According to PBEsol+D3, chalcopyrite cadmium silicon arsenide [I-42d, #122] has a calculated widest gap near the Fermi level of 0.548 eV and a calculated gap between filled and empty levels of 0.548 eV. Measurements on it find a band gap of 1.6 eV (chalcopyrite, 298 K).
According to DFT-PBEsol, the (11-20) surface of TaWN2 [P3m1] (6.0 Å film) (remark: doubtful: the cells may differ in a second way, such as a distortion that only some of them made, so their differences needn't come from the stated change) has a surface energy of 1.41 J/m².
According to DFT-HSE06, CrMo3C2N2 [P3m1] has a density of states within about 0.2 eV of the Fermi level of 0.295 states/eV per atom.
At the DFT-HSE06 level, LaYTaNbO8 [C2, #5] shows a formation energy of -3.38 eV per atom.
According to BEEF-vdW, the Vac_Co⁰ defect in CoFe [P-6m2, #187] (36-atom host supercell, Co-rich regime) (remark: doubtful: it includes the strain energy of another functional's geometry) has a formation energy of 1.73 eV.
According to DFT (LDA), the B_O defect in magnesium peroxide [Pa-3, #205] (1-in-32 replacement) has a net spin moment of the cell of 1 μB and a largest spin moment on one atom of 0.151 μB.
According to DFT-HSE06, the (11-20) surface plane of ordered Na0.5Li0.5O [P63/mmc, #194] (thickness t = 8.2 Å) has an electron affinity of 1.00 eV.
At the DFT-r2SCAN level, the Pb_In defect in Zr2AgIn [I4/mmm, #139] (1-in-8 replacement) shows a lattice constant a of 4.427 Å, a lattice constant c of 8.560 Å, a mean distance from the doped site to its 12 nearest neighbours of 3.121 Å and a change in volume per atom of 0.430 %.